Simulation summary

A Nb substitutional on Sc in Al8CoSc2 [#123] (1/8 substitution) was studied in r²SCAN, where its substitutional energy equals 0.61 eV.
Within BEEF-vdW, a Fe substitutional on Si (site 2 of 3) in HP2-SiS2 (1/12 substitution) (remark: doubtful: it includes the strain energy of another functional's geometry) is found to have a substitutional energy of 2.23 eV.
Within r²SCAN, a Sc substitutional on Ca in Al2CaBa2P4 [#2] (1/4 substitution) is found to have a substitutional energy of 0.22 eV.
Within GGA-PBEsol, an Al substitutional on Sc (site 1 of 2) in ScY3O6 [#148] (1/4 substitution) is found to have a substitutional energy of 1.42 eV.